Calculated properties

At the r2SCAN level, a neutral Y vacancy defect (VY) in AuBi2Y (space group C2/m) (32-atom supercell, referenced to the pure elements) shows an E_form of 2.58 eV.